{"formula": "AcRuSi3", "sg": "I4mm", "case": "(100) surface", "xc": "r2SCAN", "work function φ [eV]": 3.76}
{"formula": "BaRhSi (barium rhodium silicide)", "sg": "P4/nmm", "case": "(001) surface plane", "xc": "r2SCAN+rVV10", "work function φ [eV]": 2.50}
{"formula": "Th2Au", "sg": "I4/mcm", "case": "(211) surface", "xc": "PBE", "work function φ [eV]": 3.49}
{"formula": "Li-Pt compound Li2Pt", "sg": "P6/mmm", "case": "(10-10) surface plane", "xc": "PBE", "work function φ [eV]": 2.76}
{"formula": "body-centered cubic Nb (321) surface", "xc": "PBE", "work function φ [eV]": 4.05, "experiment": "Nb (Im-3m): work function 4.19 eV (Richardson value, thermionic emission)"}
{"formula": "B19 MgCd (111) surface", "xc": "PBE", "work function φ [eV]": 3.87}
{"formula": "CuZnTe2 (copper zinc telluride)", "sg": "Pmc21", "case": "(010) surface plane", "xc": "PBE", "work function φ [eV]": 5.51}
{"formula": "Mo2N", "sg": "I41/amd", "case": "(211) surface", "xc": "r2SCAN+rVV10", "work function φ [eV]": 4.18, "experiment": "Mo2N (phase not stated): work function 5.33 eV"}
{"formula": "Y-Hf-Mo-Re compound Y2Hf4Mo9Re3", "sg": "P-3m1", "case": "(0001) surface plane", "xc": "PBE", "work function φ [eV]": 2.71}
{"formula": "Nb2Mo3Si2N8 (0001) surface", "sg": "P-6m2", "xc": "r2SCAN", "work function φ [eV]": 5.86}
{"formula": "PdPtSi3 (palladium platinum silicide)", "sg": "P63mc", "case": "(10-10) surface plane", "xc": "r2SCAN", "work function φ [eV]": 4.93}
{"formula": "Li-Au-Sn compound Li2AuSn", "sg": "F-43m", "case": "(110) surface plane", "xc": "PBE", "work function φ [eV]": 4.05}